Calculations on a Zn atom (with a share of the trapped electrons; neighbours O at 1.98, 2.06 and 2.07 Å; nearest metal Zn at 2.45 Å; 1.9 Å from the defect) at an O vacancy (charge 0; the missing O was bonded to 1 In and 3 Zn; nearest metals Zn at 1.8 Å, Zn at 1.9 Å, In at 2.2 Å, Zn at 2.8 Å and Zn at 3.4 Å) in In-Zn-O in the amorphous phase (In:Zn at. ratio 1:3) with r²SCAN (remark: such values missed their lab check; a learned potential made the glass) yield a C_Q(⁶⁷Zn) of 43.6 MHz and a quadrupolar asymmetry parameter η_Q of 0.15.
Calculations on the reaction AlH₃(N(CH₃)₃)* → AlH₃* + N(CH₃)₃* on Mo(110) precovered with 8.0 Cl per nm² (lateral cell area: 1.12 nm²) with rev-vdW-DF2 (remark: this method missed its lab check on clean surfaces' barriers; the barrier may be too high, as the path starts above the reactants' lowest state; the layer rearranges into a higher form than its reference, and a lower one may exist; only an estimate, as no saddle converged) yield a TS energy vs. gas-phase reactant of 0.33 eV.
Calculations on H diffusion along the coincidence interface of Mo(110) with bcc Ta(110) (matched at 9:8 surface cells, rotated by 19.5°, Ta strained by 1.1% and 1.1%) with r²SCAN (remark: this method missed its lab check; an idealized interface; the defect probably lies lower away from the interface; an atom of the conductor has entered the other material) yield an activation energy for diffusion along [-111] (including any defect formation energy) of 0.32 eV, an activation energy for diffusion along [1-12] (including any defect formation energy) of 0.32 eV, an activation energy in the easiest direction minus the bulk value of 0.15 eV and a minimum Q_gb plus segregation energy, relative to lattice diffusion of -0.30 eV.
With harmonic transition-state theory on r2SCAN+rVV10//rev-vdW-DF2, we obtain for MoI₂* + H* → MoI* + HI* on Mo/Si-terminated tetragonal MoSi₂(110) (remark: the same calculation in rev-vdW-DF2 missed its lab check on barriers; a lower path, on which other bonds change too, may exist) a log10(k_f/s⁻¹) at 200 °C, per site at unit coverages of -9.2, a log10(k_f/s⁻¹) at 300 °C, per site at unit coverages of -5.4, a log10(k_f/s⁻¹) at 400 °C, per site at unit coverages of -2.6 and a log10 of the reverse rate coefficient in s⁻¹ per surface site at 300 °C, for unit coverages of the reacting species of 11.8.
With r2SCAN with HSE06 band edges, we obtain for interstitial Si in CuAu-I Ga₀.₅Al₀.₅As (alloy with ordered site occupancies) (remark: a lower state may be missing; a charge may not be stable) an acceptor level (0/-) above E_v of 1.68 eV, an acceptor level (0/-) below E_c of 0.17 eV, a double acceptor level (-/2-) above E_v of 1.69 eV and a double acceptor level (-/2-) below E_c of 0.15 eV.
Calculations on an In atom (bonded to 6 O; 3.60 Å from the defect) at interstitial H (charge -1; as H on metal; nearest metals In at 1.8 Å, In at 1.9 Å, In at 2.1 Å, Zn at 3.1 Å and In at 3.4 Å) in In-Zn-O in the amorphous phase (In:Zn at. ratio 5:1) with r²SCAN (remark: such values missed their lab check, which had only other elements; a learned potential made the glass; the structure isn't a minimum in HSE06; usually not the lowest form at this charge) yield a ¹¹⁵In quadrupole coupling C_Q (eQV_zz/h) of 88 MHz and a quadrupolar asymmetry parameter η_Q of 0.68.
With TASK, we obtain for interstitial C near the interface of SiO2 on 4H-SiC(1-100) (0.9 Å into the 4H-SiC from interface 1, bonded to 3 C at charge +2, bonded to 3 C + 1 Si at charge -2) (remark: one site in one model; includes a wider rearrangement of the stack; the defect moves or rebonds away from this site; the same calculation in HSE06 missed its lab check) a trap energy E_T − E_V for the +2/+1 transition, with E_V of 4H-SiC of 0.21 eV, a trap energy E_T − E_V for the +1/0 transition, with E_V of 4H-SiC of 1.55 eV and a trap energy E_T − E_V for the 0/-1 transition, with E_V of 4H-SiC of 2.68 eV.
Calculations on the polar Pca2₁ phase of HfO₂ with 6.25 cat.% La and compensating vacancies on 1.56% of O sites ((001) film with ε_xx = ε_yy = +1% in the film plane, one Hf₃₀La₂O₆₃ SQS supercell, homogeneous reversal via space group Pbcm, O atoms traversing the cation planes) with r²SCAN (remark: not checked against measurements) yield a polarization reversal barrier of 172.1 meV per formula unit, an energy of the switched state referenced to the as-built state, dopants staying on the same sites of 6.9 meV per formula unit and a spontaneous polarization P_s (half the switched charge along c) of 69.4 μC/cm².
With HSE06 on r2SCAN geometries, we obtain for a Ga atom (bonded to 4 O; 3.86 Å from the defect) at an O vacancy (charge +2; the missing O was bonded to 1 Ga and 3 Zn; nearest metals Ga at 2.1 Å, Zn at 2.7 Å, Zn at 2.8 Å, Zn at 2.9 Å and Ga at 3.2 Å) in Ga-Zn-O in the amorphous phase (Ga:Zn at. ratio 1:1) (remark: such values missed their lab check; a learned potential made the glass; includes a lasting rearrangement of the glass) a ⁷¹Ga quadrupole coupling C_Q (eQV_zz/h) of -13.2 MHz.
With r2SCAN+rVV10, we obtain for the polar Pca2₁ phase of Hf₀.₅Zr₀.₅O₂ with 6.25 cat.% Er and compensating vacancies on 1.56% of O sites (biaxially strained (+2%) (111) film, single Hf₁₅Zr₁₅Er₂O₆₃ SQS, coherent polarization reversal by exchange of the polar and nonpolar spacer layers) (remark: 4f levels left out) a volume per cation site at the transition state of 34.32 Å3 and a theoretical VBM–CBM gap (at the transition state) of 4.06 eV.
Calculations on Cu(dmap)2 adsorbed on Al/Cu-terminated η2-CuAl(001) (axes b < c < a) (dmap: 1-dimethylamino-2-propoxide) with detailed balance with unit sticking on RPBE//rev-vdW-DF2 (remark: the same calculation in rev-vdW-DF2 missed its lab check on binding energies) yield a log10(k_des/s⁻¹) at 200 °C of -8.4, a log10(k_des/s⁻¹) at 300 °C of -3.5 and a log10(k_des/s⁻¹) at 400 °C of -0.1.
With PBEsol, we obtain for the band of the O-H stretch of weakly hydrogen-bonded OH bonded to Si (the lower in wavenumber of 2 such; 3 modes per cell) at the reacting site before the step O-SiMe3* + Al2Me6 → O-Al2Me5* + SiMe4 (earlier: SiMe3(NMe2) binds at O-H and loses NMe2 as HNMe2) on (101)-oriented alpha-cristobalite SiO₂ with 4.9 Q3 Si-OH surface sites per nm² (A_cell = 1.6 nm²) (remark: not checked against measurements; rough, from few k-points) an IR intensity per cell summed over both in-plane directions of 1600 km/mol.
Calculations on the aqueous cleavage of the Si-O bond of Si(CH3)2-O in the ring Si(CH3)2O(SiH2O)2 (a cluster model of a low-k organosilicate) by H3PO4 (3 further explicit waters, etchant at 1 mol/L, an alternative to the lowest path found, associative path) with r2SCAN-D4/SMD//B3LYP-D4 (remark: this method missed its lab check) yield a free energy of activation ΔG_act (25 °C, max. rise from reactants or any prior minimum) of 101.8 kJ/mol.
Calculations on Zn on Al's site near the interface of amorphous Al2O3 on amorphous InGa3Zn2O8 (0.2 Å into the amorphous InGa3Zn2O8 from interface 1, at a site bonded to 5 O) with HSE06 (remark: one site in one model) yield a net magnetic moment (spin only) in charge state -1 of 0.00 Bohr magnetons, a shortest interatomic distance from the Zn atom to a bonded neighbour, O, charge state -1 of 1.875 Å and a Q(Zn) from IAO analysis, charge state -1 of 1.55 e.
Calculations on a single Hf adatom at an A step (with a square microfacet) of Ti(0001) with transition-state theory on RPBE with PBEsol's prefactor (remark: the same calculation in r2SCAN+rVV10 missed its lab check on barriers; the prefactor is assumed, and may be tenfold off) yield an exchange rate per path for step descent at 25 °C of 5700 s⁻¹, an exchange rate per path for step descent at 100 °C of 290000 s⁻¹, an exchange rate per path for step descent at 250 °C of 2.6e+07 s⁻¹ and an exchange rate per path for step descent at 400 °C of 3.1e+08 s⁻¹.
With r2SCAN+rVV10, we obtain for a single Sn adatom on bare ZrN(100) (remark: the program warned about an electronic state) a nearest-neighbor Zr distance at the saddle point of the minimum-barrier hop of 2.93 Å, a h_TS of the easiest hop (zero at the clean surface's outermost atom) of 2.36 Å, a q_Bader(TS), lowest-barrier hop of -0.45 e and a magnitude of the adatom's Hirshfeld spin moment at the transition state of the lowest-barrier hop of 0.26 Bohr magnetons.
Calculations on the band of the C-H stretch of CH3 bonded to N (the 5th highest in wavenumber of 6 such; one mode per cell) at the reacting site after the step Hf(NMe2)4 → Hf(NMe2)3* + NMe2* on clean AlN(10-10) (A_cell = 0.9 nm²) with r2SCAN+rVV10 (remark: the product may have lower forms) yield a harmonic frequency ω of 2896 cm^-1, an anharmonic frequency (Morse estimate) of 2764 cm^-1 and a harmonic frequency with H replaced by D of 2095 cm^-1.
With HSE06-D3(BJ)//r2SCAN+rVV10, we obtain for the etch step CH3Cl(g) → CH3 (on 1 Sb) + Cl (on 1 Ga) (CH3Cl breaking its C-Cl bond) on bare GaSb(110) (1.58 nm² cell) (remark: not checked against measurements) an adsorption energy ΔE_ads of the unreacted species (more negative = more strongly bound) of -0.55 eV and a reaction energy ΔE_r (product relative to isolated reactants) of -1.50 eV.
With PBEsol on r2SCAN+rVV10 geometries, we obtain for a shorted capacitor of polar (Pca21) Hf0.5Zr0.5O2 (001) between N-ended ZrN(111) electrodes (8 cation planes thick, ordered alloy, rock-salt ZrN strained to fit the film, abrupt single-domain model, polarization counted from cubic fluorite) (remark: not checked against measurements; the electrode is strained by up to 6.7%; an electrode reconstructed) an out-of-plane electric field in the film (negative when opposite to the polarization) of 2.6 MV/cm.
Calculations on a pair made of a Hf dopant on an Al site and a Si dopant on an Al site in theta-aluminium oxide (charge +1, spin 1/2, on the Al site with 4 O at a mean 1.77 Å and the Al site with 6 O at a mean 1.93 Å, about Cs symmetry, nucleus: Hf with 6 O at 2.03 to 2.25 Å, part of the defect and with the most spin) with HSE06 (remark: hardly checked against measurements for such a metal; this charge is never the stable one; the orbital term is left out, and may be large; the isotropic part lacks core polarization) yield an isotropic hyperfine coupling constant of ¹⁷⁷Hf of 232 MHz and a ¹⁷⁷Hf dipolar HFC A_dip (A∥ = A_iso + 2A_dip) of -11.1 MHz.
Calculations on the gas-phase dissociative electron attachment e⁻ + ZnCpMe → ZnCp + CH3⁻ with CCSD(T)//ωB97X-D3(BJ) (remark: not checked against measurements) yield an E_th (thermochemical, 0 K) of 3.06 eV.
Calculations on aqueous HF attack on the Sn-O bond joining Sn(OH)₃ and OZn(OH)(H₂O)₂ in a cluster model of an In/Ga/Zn/Sn oxide like IGZO or ITO (explicit solvation by 3 further H2O, 1 mol dm⁻³ etchant, mechanism in which the metal first coordinates the new ligand) with ωB97M-V/C-PCM//B3LYP-D4 (remark: this method missed its lab check; includes the metal's uptake of water; the metal may hold too few waters; forms with a further bridge, which can be much lower, were left out) yield a ΔG of TS1 for Sn-F bond formation at 25 °C with respect to the separate reactants of -93.9 kJ/mol, a free energy at 25 °C of the intermediate with the bond unbroken and a new non-aqua ligand on the metal centre, relative to the isolated reactants of -149.5 kJ/mol, a G(TS2) − G(separated reactants) for the Sn–O bond-breaking step at 25 °C of -88.7 kJ/mol and a free energy of the product complex with respect to the isolated reactants at 25 °C of -117.9 kJ/mol.
With transition-state theory on rev-vdW-DF2//r2SCAN+rVV10, we obtain for the etch step (*C)3Si• + CHF3(g) → (*C)3SiF + CHF2(g) (the dangling bond taking F from CHF3) on 4H-SiC(0001) with a monolayer of H (one on each outermost Si atom) (0.98 nm² slab model) (remark: r2SCAN+rVV10 missed its lab check on barriers; on the hexagonally stacked one of this polytype's two terraces; semilocal DFT tends to lower or remove radicals' barriers) a log10 of the reaction rate per free site in s⁻¹ from the gas phase at 1 Torr and 25 °C of -8.4, a log10 of the reaction rate per free site in s⁻¹ from the gas phase at 1 Torr and 250 °C of -3.6, a log10 of the reaction rate per free site in s⁻¹ from the gas phase at 1 Torr and 600 °C of -0.7 and a log₁₀[k(25 °C)/s⁻¹] for reaction from the adsorbed complex of 0.0.
Calculations on Zr(NEtMe)4 adsorbed on Ge(100)-(2×1), with one OH and one H on each dimer, and every OH on the same side of the row (molecular adsorption, coverage 0.39 nm⁻²) with RPBE-D3//r2SCAN+rVV10 (remark: not checked against measurements; at best metastable, as a reacted form is lower in r2SCAN+rVV10) yield an E_slab+ads − E_slab − E_ads,free of -1.09 eV.